NaBiTeSe (R3m), pair: Se Te by PET-MAD, in a cluster expansion on structures that the potential relaxed and DFT didn't → order–disorder transition temperature from an MLIP-based cluster expansion 230 K, T for full site disorder (MLIP-based CE) 240 K, cluster-expansion antisite content at 1000 K based on a machine-learning force field 50 %, energy of ordering from the cluster expansion of a machine-learned force field 7 meV atom⁻¹
ordered CdSb$_{0.5}$As$_{0.5}$ (Pca2$_{1}$), pair: As Sb by PET-MAD, in a cluster expansion on structures that the potential relaxed and DFT didn't → order–disorder transition temperature from an MLIP-based cluster expansion 220 K, T for full site disorder (MLIP-based CE) 220 K, cluster-expansion antisite content at 1000 K based on a machine-learning force field 50 %, energy of ordering from the cluster expansion of a machine-learned force field 8 meV atom⁻¹